Calculated properties

crystal; space group; system; theory; remark; result
amorphous In-Ga-Zn-O (In:Ga:Zn = 5:1:3); -; O atom (neighbours In at 2.13 Å (which has 6 O), In at 2.16 Å (5 O), In at 2.27 Å (5 O), In at 2.28 Å (6 O)), sample 4, generated by quenching, no defect introduced, smeared by 1 eV, energy axis anchored to the peak position measured for ZnO; r²SCAN with half a core hole; "such values missed their lab check; a learned potential made the glass"; "E_onset (O K-edge, σ = 0.25 Mb) 531.72 eV; centroid energy of the O K-edge absorption spectrum between 528 and 548 eV 537.99 eV; energy position of peak 1 of 2 in the O K-edge X-ray absorption near-edge structure 533.8 eV; E_peak (O K-edge XAS, 2nd of 2 peaks) 538.1 eV"
the reaction 1/2 [RhCl(CO)2]2(g) + 1/10 Si2H6(g) → Rh(s) + 1/5 SiCl2(g) + 2 CO(g) + 3/5 HCl(g); -; -; CCSD(T) with measured sublimation enthalpies; -; reaction enthalpy at 298 K 0.85 eV
the product complex of the gas-phase ligand exchange Zn(CH3)2 + AlCl3 → Zn(CH3)Cl + Al(CH3)Cl2; -; singlet; PW6B95-D3(BJ)//ωB97X-D3(BJ); not checked against measurements; H_rel (298 K, separated reactants as zero) -129.6 kJ mol⁻¹
AcOOH-mediated oxidation of the silicon model compound SiH2(OH)–Si(OH)3 at its Si–Si bond in water; -; 3 additional explicit water molecules, 1 M etchant, stepwise oxidation; ωB97M-V/C-PCM//B3LYP-D4; this method missed its lab check; "ΔGRC relative to isolated reactants (T = 25 °C) 15.1 kJ mol⁻¹; ΔG‡(TS1) vs. separated reactants (Si–O formation, 25 °C) 86.5 kJ mol⁻¹; free energy of the intermediate before bond cleavage with respect to the isolated reactants at 25 °C 73.4 kJ mol⁻¹; relative Gibbs energy of TS2 at 25 °C (forming Si–O, breaking Si–Si and O–O, separated reactants = 0) 75.3 kJ mol⁻¹; Gibbs free energy of the product complex relative to the separated reactants at 25 °C -584.3 kJ mol⁻¹"
vitreous Ga2O3; -; one He atom; rev-vdW-DF2 on r²SCAN+rVV10 geometries; "not checked against measurements; a learned potential made the glass"; solution energy E_sol at the lowest-energy site (gas-phase reference, negative = bound, median over 5 simulation cells) 0.16 eV
C-adatom-covered HfSi(210) (Si-terminated, axes b < c < a); -; slab cell with a surface area of 1.07 nm²; rev-vdW-DF2; "not checked against measurements; the surface itself rearranges; lies above a mixture of thinner and denser layers in rev-vdW-DF2"; mean formation energy per adsorbate at 9.4 per nm², against CH4(g) and H2(g) 2.17 eV
peroxide defect formed by hole self-trapping (charge state +2) in amorphous In-Ga-Zn-O (In:Ga:Zn = 2:1:3); -; on atoms within a few Å of an O site at the top of the valence band, originally bonded to Zn at 1.93 Å, Zn at 1.95 Å, Zn at 2.00 Å, In at 2.52 Å, Fermi level at the conduction band minimum, against the perfect film; HSE06 hybrid DFT; "a learned potential made the glass; not checked against measurements, and a related check on crystals missed; one site in one model"; formation energy in charge state +2 2.73 eV
beta-Si3N4; P63/m; Sn on Si's site, charge -2, atom: Sn with 4 N at 2.12 to 2.58 Å, part of the defect; r2SCAN meta-GGA; -; ground-state q_Bader(Sn) 1.18 e
c-elemental silicon; -; nearest-neighbor N_i–N_Si pair, C2-symmetric defect with net charge 0; HSE06 at r²SCAN's lattice; -; "⟨d(N–Si)⟩ (other N of the defect pair, 3 neighbors, 64-site cell, 1 k-point) 1.795 Å; mean separation of one of the defect's two nitrogen atoms from 3 neighbouring silicon atoms in a cell of 64 lattice sites sampled at one k-point 1.795 Å"
purple gold; Fm-3m; interstitial N (N_i) diffusion, exposed to N2 at 1 bar, extrapolated from infinite dilution, ignoring compound formation; r²SCAN + harmonic transition-state theory; not checked against measurements; "log₁₀ of the permeability Φ (atoms m⁻¹ s⁻¹) at 100 °C -5.4; log₁₀ of the permeability Φ (atoms m⁻¹ s⁻¹) at 400 °C 5.1; log₁₀ of the permeability Φ (atoms m⁻¹ s⁻¹) at 800 °C 10.1"
step Ta(C2H5)Cl4* + H* → TaCl4* + C2H6* on Al3Ta(110) with Al termination; -; -; rev-vdW-DF2; "this method puts whole depositions too far uphill; the program warned about an electronic state"; ΔE of reaction with adsorbates at infinite separation -1.44 eV
pristine C54-TiSi2(001); -; "HfCl4 adsorbed on a full inhibitor layer of ethanol (bound by EtOH → C2H5O* + H*; 5.1 per nm²), in-plane cell area 1.57 nm²"; r²SCAN+rVV10; the slab has a lower form; "shortest chlorine–hydrogen distance, from the molecule to an inhibitor 2.95 Å; precursor Hf height above the top non-hydrogen atom of the undisturbed layer 3.0 Å; Bader charge of the adsorbate 0.01 e"
amorphous-phase InGaZnO4; -; O atom (bonded to 1 In, 1 Ga and 2 Zn at 1.90 to 2.17 Å) (the lower in coupling of 2 such), quenched sample no. 5, free of defects; LAK on r²SCAN geometries; "such values missed their lab check; a learned potential made the glass"; ¹⁷O quadrupolar coupling constant C_Q -2.71 MHz
iridium; Fm-3m; free-standing 1.11 nm thick (111) film, 5 atomic layers thick, top surface covered by an ordered fluorine overlayer at 7.8 atoms nm⁻², T = 300 K, current ∥ [1-21]; PBEsol + non-self-consistent spin-orbit coupling on rescaled r²SCAN geometries; not checked against measurements; "Sharvin conductance per width GSh/W at a Fermi-level offset of -0.2 eV 21.2 G₀/nm; Sharvin conductance per width GSh/W at a Fermi-level offset of -0.1 eV 21.4 G₀/nm; Sharvin conductance per width GSh/W at a Fermi-level offset of +0.1 eV 19.8 G₀/nm; Sharvin conductance per width GSh/W at a Fermi-level offset of +0.2 eV 18.8 G₀/nm"
an adlayer of atomic C on Si-terminated Mo5Si3(110); -; 1.01 nm² cell; rev-vdW-DF2; not checked against measurements; mean formation energy per adsorbate at 1.0 per nm², against CH4(g) and H2(g) 2.12 eV
substitutional Sr_Hf defect at the (010) 180° domain wall of Pca2_1 HfO2; -; Pbca-type wall (tetragonal X2⁻ mode changes sign, polar layers in register), net charge -2, defect at fractional position (0, 0, 0) of the nonpolar parent, wall area 106 Å² per defect, wall migration by the shift-across path (O crosses the cation plane); r²SCAN on r²SCAN+rVV10 geometries; not checked against measurements; ΔE‡ for motion of the undefected domain wall, same area of wall 1.609 eV
a-HfO2 slab with 6.7 surface OH per nm²; -; reaction butanal → C4H7O* + H* (as an enolate), 1.19 nm² slab cell, gas phase at 10 Pa; transition-state theory on optB88-vdW//r²SCAN+rVV10; "r2SCAN+rVV10 missed its lab check on sticking probabilities; one patch of a glass that a learned potential made"; "Arrhenius activation energy referenced to the adsorbed state at 250 °C 0.84 eV; decadic logarithm of the rate coefficient in s⁻¹ for reaction out of the adsorbed state at 250 °C 4.5; lg(k_rev/s⁻¹), T = 250 °C 7.2; log10 of the site-normalized forward reaction rate in s⁻¹ at 250 °C, treating the reaction as irreversible 2.0"
NH4⁺-assisted Ti–O cleavage by aqueous HF2⁻ in the Ti(OH)3-OTi(OH)3 model of TiO2; -; 3 extra explicit H2O, [preassociated etchant] = 1 M, via initial coordination of the entering group to the metal; LC-ωPBE-D3(BJ)/SMD//B3LYP-D4; "this method missed its lab check; the change with temperature is unreliable; the metal has fewer neighbors than in many solids, so may react far more easily than its film; the metal may hold too few waters; ωB97M-V's barriers on metals are below measured ones; forms with a further bridge, which can be much lower, were left out"; base-10 logarithm of the per-bond Eyring rate in s⁻¹ at 80 °C and a pre-associated etchant concentration of 1 mol L⁻¹ 4.7
amorphous In-Ga-Zn oxide (In:Ga:Zn = 3:2:1); -; "O atom (neighbours Zn at 2.03 Å (which has 5 O), In at 2.13 Å (5 O), In at 2.17 Å (5 O), In at 2.19 Å (4 O); 2.76 Å from the defect) at an O vacancy (charge +1; the missing O was bonded to 3 In and 1 Ga; nearest metals In at 1.9 Å, In at 2.3 Å, In at 2.5 Å, Ga at 2.8 Å and In at 3.8 Å)"; LAK on r²SCAN geometries; "a learned potential made the glass; it may ionize in a larger cell; this form is never the stable one in HSE06"; "s-projected atomic spin population (PAW sphere) 0.012 electrons; p contribution to the atom's net spin in its projector augmented-wave (PAW) sphere 0.070 electrons"
La on Hf's site in a stack of monoclinic HfO2(010) between TiN(001) electrodes; -; in the m-HfO2 dielectric, 4.5 Å from the terminating plane of the electrode at interface 1, first shell of 6 O, density per area 9.4×10¹³ cm⁻²; r2SCAN meta-GGA; "one site in one model; the defect moves or rebonds away from this site"; "charge state at the electrode Fermi level -1 e; Bader electrons gained by the electrode from the defect -0.49; Q_Bader(La) 2.22 e; shortest bond distance from the La atom, to a neighboring O 2.29 Å"
CO2/TiN(100) with mixed N/Ti termination; -; -; optB88-vdW//rev-vdW-DF2; the same calculation in rev-vdW-DF2 missed its lab check; "adsorption energy (negative values indicate binding) -0.91 eV; formation energy w.r.t. H2O(g) + CH4(g) + H2(g) 0.96 eV"
dissociative attachment process e + RuF2Cl → Cl + RuF2⁻ in the gas phase; -; -; PBE0-D3(BJ)//ωB97X-D3(BJ); not checked against measurements; thermodynamic energy threshold E_thr at 0 K 0.70 eV
ZrO2 (polar orthorhombic, No. 29) doped with Y and Ta on 6.25% and 6.25% of the cation sites respectively; -; biaxially strained (-2%) (001) film, one Zr28Y2Ta2O64 special quasi-random supercell, monodomain state, direction 1 the long axis and direction 3 the polar axis, with P measured from fluorite; DFT (PBEsol); not checked against measurements; "C11 424 GPa; C22 379 GPa; C33 388 GPa; C23 145 GPa; C13 138 GPa; C12 192 GPa"
bcc Mo(110) / Pnma Rh2Si(010) junction; -; stack given from the bottom upwards, 6:1 matched surface cells, coherency strain up to 2.4%, azimuthal misorientation 5° between successive crystals' close-packed rows; r2SCAN meta-GGA; an idealized interface; "interface interlayer spacing, Mo below, Rh2Si above 2.18 Å; shortest cross-interface Mo-Si distance, bottom Mo to top Rh2Si 2.60 Å; shortest cross-interface Mo-Rh distance, bottom Mo to top Rh2Si 2.54 Å"
reaction GeH(SiH3)(g) + e⁻ → GeH⁺(g) + SiH3⁻(g) + e⁻; -; -; CCSD(T)//ωB97X-D3(BJ); not checked against measurements; thermodynamic energy threshold E_thr at 0 K 8.81 eV
non-crystalline In-Zn oxide of metal composition In:Zn = 2:1; -; "In atom (bonded to 6 O; 3.68 Å from the defect) at an O vacancy (charge +2; the missing O was bonded to 3 In; nearest metals In at 2.2 Å, In at 2.4 Å, In at 2.6 Å, In at 3.2 Å and Zn at 3.3 Å)"; HSE06 on r²SCAN geometries; "such values missed their lab check, which had only other elements; a learned potential made the glass"; indium-115 quadrupolar coupling C_Q -191 MHz
hydroxylated m-ZrO2(-111) at a bridging OH coverage of 4.5 nm⁻²; -; "surface Zr atom (bonded to 6 O, and to O of the adsorbate; 1.6 Å below the adsorbate-free surface's top heavy atom; one of 2 alike) beside intact adsorbed acetylacetone (enol), at a coverage of 0.75/nm²"; HSE06 ΔSCF on r²SCAN+rVV10 geometries; "its lab check passed, but had no case like this; its calibration, in a metal, may not carry over; at best metastable, as a reacted form is lower; a bond of the surface opens; less sure for a transition metal in a compound"; Zr 3d5/2 XPS binding energy referred to the vacuum level of the surface before adsorption and calibrated to a single measured peak 185.88 eV
missing oxygen atom in amorphous In-Zn oxide with an In-to-Zn atomic ratio of 5:1; -; structure 2, 174 atoms per cell; r2SCAN meta-GGA; "a learned potential made the glass; not checked against measurements; the RPA puts such levels lower in energy"; (+2/0) charge transition level below the conduction band minimum, between the most stable site of each charge state -0.59 eV
perovskite BaZrO3; -; (001) film at +3% biaxial strain, space group Ima2, pseudocubic axes a ≤ b; PBEsol on r²SCAN+rVV10 geometries; "this method missed its lab check; its symmetry isn't settled"; "optical dielectric constant ε_opt (E ∥ a) 4.93; optical dielectric constant along the b axis 4.93; optical-frequency dielectric constant for E ∥ c 4.97"
α-cristobalite SiO2(101) with 4.9 Q³ silanols/nm²; -; "N atom (in C10H24N3W; bonded to C and W; one of 2 alike) of the adsorbed product of the step O-H* + W(NtBu)2(NMe2)2 → O-W(NtBu)2(NMe2)* + HNMe2, at a coverage of 0.61/nm²"; r²SCAN+rVV10; the product may have lower forms; "interatomic distance between bonded N and C atoms 1.44 Å; interatomic distance between bonded N and W atoms 1.75 Å; height relative to the topmost heavy atom of the surface before adsorption 2.2 Å"
amorphous SiBCN with 8% H (modelled as Si28B24N54C8H10); -; reaction Si-N + NH3 → Si-NH2 + H-N of one molecule with one Si-N bond, at one 1.84 Å bond picked for a low transition state and for a low product, with the attacked Si bonded to 4 N, and the leaving N to 3 Si at angles of 108° and 129° to the bond; PBE0-D3(BJ) on r²SCAN+rVV10 geometries; "not checked against measurements; the glass is a bond-switching model; this glass's gap and easiest reactions may be those of defects"; encounter complex energy relative to the infinitely separated molecule and glass -1.38 eV
surface reaction CHCCHCHCC_ads → CCHCHCC_ads + CH_ads over Ru(10-11); -; -; RPBE//rev-vdW-DF2; not checked against measurements; ΔE of reaction with adsorbates at infinite separation -0.65 eV